DFT results

Calculations on an N atom (bonded to O, and to Ir of the surface) of intact adsorbed NO on Ir(111), with a quarter layer of O in fcc hollows (2×2) (coverage 0.98 per nm²) with PBEsol ΔSCF on r2SCAN+rVV10 geometries yield a N 1s binding energy (referenced to the Fermi level, calibrated to one measured line) of 400.85 eV.
Calculations on a surface N atom (bonded to H and Si, and to Hf of the adsorbate; 0.7 Å below the adsorbate-free surface's top heavy atom) beside reacted HfI4 (split into HfI3 (on N) and I (on Si)) on amorphous Si₃N₄ (NH₂: 4.3 nm⁻², NH: 4.3 nm⁻²) (coverage 0.86 per nm²) with PBEsol ΔSCF on r2SCAN+rVV10 geometries (remark: its lab check passed, but had no case like this; one small patch, and a learned potential made the glass; the surface is metastable, as it has a lower form; other products may be lower) yield an EB(N 1s) (adsorbate-free surface E_vac = 0, calibrated to one experimental line) of 400.66 eV and a ΔEB(N 1s) relative to the substrate line of -0.50 eV.